Computed values

Formula; Symmetry; Theory; Mixing energy relative to PbCdSeTe and PbCdSTe in the R3m structure [meV per atom]
Cd3Pb3SeS2Te3; Cm; PBE; 0.802